Computed values

With r2SCAN, we obtain for interstitial O at the Σ11 (113)[1-10] STGB in CaF2-type NiSi<sub>2</sub> (most stable site, one solute atom per 0.72 nm²) a d<sub>min</sub>(O-Si) at the O solute of 1.63 angstrom, an O solute charge from Bader analysis of -1.69 e and a Voronoi cell volume of the O solute of 13.2 Å3.

Calculations on the gas-phase ligand exchange Rh(C2H4)2(acac) + Al(CH3)3 → Rh(C2H4)2(CH3) + Al(acac)(CH3)2 (acac: acetylacetonate) with ωB97X-D3(BJ) yield a S(TS) − ΣS(isolated starting reactants) at 298 K and 1 bar for step 2 of 2 on the singlet path of -204.4 J/(mol K) and a change in zero-point energy from the free reactants to the transition state of step 2 of 2 on the singlet surface of 8.9 kJ mol⁻¹.

With HSE06, we obtain for the Σ29 (423)[11-2] symmetric tilt grain boundary in diamond-cubic Ge (remark: not checked against measurements; a lower structure may exist; may depend on the cell's size) a grain boundary energy of 0.692 J m⁻².

With rev-vdW-DF2, we obtain for one molybdenum atom on free-standing monolayer 1H-TaS<sub>2</sub> with oxygen in place of one sulfur of the upper face (where it lands from above, in a periodic sheet of 48 atoms) a work function Φ from the vacuum level on the atom's side of 5.63 eV.

With RPBE//rev-vdW-DF2, we obtain for SiCl(CH<sub>3</sub>)<sub>2</sub> adsorbed on the Ir(111) surface (remark: the same calculation in rev-vdW-DF2 missed its lab check) an E<sub>f</sub> (vs. CH<sub>4</sub>(g), SiH<sub>4</sub>(g), HCl(g), H<sub>2</sub>(g)) of -0.85 eV.

With PBE0-D3(BJ)//ωB97X-D3(BJ), we obtain for gaseous ZrFCl2⁻ (singlet, anion of: dichlorofluorozirconium) (remark: a ground state's spin is unsure) a triplet energy relative to the singlet (without ZPE) of 0.02 eV.

With HSE06 ΔSCF on r2SCAN+rVV10 geometries, we obtain for a C atom (bonded to 3 H and C; one of 2 alike) of intact adsorbed Mg(EtCp)2 on SiO<sub>2</sub>(101) (α-cristobalite, single SiOH: 4.9 nm⁻²) (coverage 0.61 per nm²) (remark: its lab check passed, but had no case like this) a C 1s binding energy (referenced to the vacuum level of the adsorbate-free surface, calibrated to one measured line) of 289.51 eV.

With ωB97M-V//ωB97X-D3(BJ), we obtain for gaseous TiCl3(OH2) (name: aquatrichlorotitanium) (remark: not checked against measurements) an adiabatic ionization energy of 7.82 eV.

Calculations on a H interstitial adjacent to a Si vacancy in Si (charge -1, C3v symmetry, local vibrational mode: the highest of 2, mainly a stretch of Si-H) with HSE06 at r2SCAN's lattice (remark: the ground state's spin is unsure) yield an ω<sub>harm</sub> (64-site cell, 1 k-point) of 2094 cm^-1.

With r2SCAN, we obtain for an In atom (bonded to 6 O; to 5 O without the defect; 2.71 Å from the defect) at interstitial H (charge +1; as a hydroxyl; nearest metals Zn at 2.4 Å, Zn at 2.5 Å, In at 2.6 Å, Ga at 2.6 Å and In at 2.7 Å) in amorphous phase of In-Ga-Zn-O with 1:3:2 cation stoichiometry (remark: not checked against measurements; a learned potential made the glass; without the cell's charged background, about 0.2 eV higher per unit of positive charge; with the core hole its sign may differ) an initial-state In 1s binding energy relative to the average for indium in the defect-free film of -0.33 eV and an In 1s BE shift (initial state only, same atom, defective minus pristine) of 0.08 eV.

Calculations on an N dangling bond (backed by two Si) with added H near the interface of Si2N2O on Si(001) (4.6 Å into the amorphous Si2N2O from interface 1) with HSE06 (remark: one site in one model; shallow levels aren't counted; a lower structure may be missing) yield a single stable charge state over the full range of E<sub>F</sub> in the Si gap of 0.00 e.

With r2SCAN+rVV10, we obtain for a free-standing (110) film of 12 cation layers cut from monoclinic (P21/c) ZrO2 (bare) (remark: not checked against measurements; the k-mesh can miss a band edge) an ionisation energy (mean of both faces) of 6.04 eV, an E<sub>ea</sub> averaged over the two sides of 1.89 eV and a calculated E<sub>gap</sub> (counting any surface states) of 4.15 eV.